First-principles data

Q: What does r²SCAN+rVV10 give for tristrontium dibismuthide (R-3c)?
A: The mean Bader basin volume (Sr) is 25.5 Å³ and the mean Bader basin volume (Bi) is 75.5 Å³.

Q: What does r2SCAN give for intermetallic BaRhSn (P2_13)?
A: The mean Bader basin volume (Ba) is 29.7 Å³, the mean Bader basin volume (Rh) is 28.9 Å³ and the mean Bader basin volume (Sn) is 31.2 Å³.

Q: What does r2SCAN give for the silver niobium selenide AgNbSe2 (P6_3/mmc)?
A: The mean Bader basin volume (Ag) is 24.8 Å³, the mean Bader basin volume (Nb) is 14.4 Å³ and the mean Bader basin volume (Se) is 24.0 Å³.

Task: estimate the r2SCAN result for Ta2IrAu (P4/mmm).
Answer: mean Bader basin volume (Ta) 13.8 Å³, mean Bader basin volume (Ir) 18.6 Å³ and mean Bader basin volume (Au) 20.0 Å³

Q: What does r²SCAN+rVV10 give for Fr4Ag6S5 (P31m)?
A: The mean Bader basin volume (Fr) is 43.8 Å³, the mean Bader basin volume (Ag) is 28.2 Å³ and the mean Bader basin volume (S) is 32.3 Å³.

Q: What does r²SCAN+rVV10 give for C6H6Cl2CuN4 (P21)?
A: The mean Bader basin volume (Cu) is 11.1 Å³, the mean Bader basin volume (C) is 9.0 Å³, the mean Bader basin volume (N) is 12.8 Å³, the mean Bader basin volume (H) is 4.9 Å³ and the mean Bader basin volume (Cl) is 30.4 Å³.

Task: estimate the r2SCAN result for the lanthanum zinc silicide La4ZnSi3 (Pmm2).
Answer: mean Bader basin volume (La) 26.3 Å³, mean Bader basin volume (Zn) 24.2 Å³ and mean Bader basin volume (Si) 27.5 Å³

Task: estimate the r2SCAN result for intermetallic TaCoCuAl (F-43m).
Answer: mean Bader basin volume (Ta) 14.3 Å³, mean Bader basin volume (Co) 17.0 Å³, mean Bader basin volume (Cu) 14.5 Å³ and mean Bader basin volume (Al) 7.3 Å³

Task: estimate the r2SCAN result for intermetallic MgAu4Al (C2/m).
Answer: mean Bader basin volume (Mg) 5.5 Å³, mean Bader basin volume (Au) 22.5 Å³ and mean Bader basin volume (Al) 6.2 Å³

Q: What does r²SCAN+rVV10 give for CsKEu2Bi2 (P4mm)?
A: The mean Bader basin volume (Cs) is 45.6 Å³, the mean Bader basin volume (K) is 29.1 Å³, the mean Bader basin volume (Eu) is 26.8 Å³ and the mean Bader basin volume (Bi) is 70.2 Å³.

Task: estimate the r2SCAN result for intermetallic Mg4Pd5Pt4 (I4/m).
Answer: mean Bader basin volume (Mg) 5.3 Å³, mean Bader basin volume (Pd) 18.8 Å³ and mean Bader basin volume (Pt) 21.0 Å³

Q: What does r²SCAN+rVV10 give for the thallium mercury hafnium chloride Tl2HgHfCl6 (R3)?
A: The mean Bader basin volume (Tl) is 31.4 Å³, the mean Bader basin volume (Hg) is 46.9 Å³, the mean Bader basin volume (Hf) is 11.3 Å³ and the mean Bader basin volume (Cl) is 31.4 Å³.